vitreous GeSe2, reaction Se-Se + H2S → Se-SH + H-Se of one molecule with one Se-Se bond, at one 2.36 Å bond picked as typical, with the attacked Se bonded to 1 Ge and 1 Se, and the leaving Se to 1 Se and 1 Ge at an angle of 101° to the bond, in the product / r²SCAN+rVV10 (remark: a learned potential made the glass) / Se···Se separation between the attacked centre and the departing atom 3.32 Å / distance of the molecule's sulfur atom from the attacked selenium atom 2.20 Å / distance between the S of the molecule and the transferred H 5.02 Å / separation between the departing selenium and the hydrogen being transferred 1.49 Å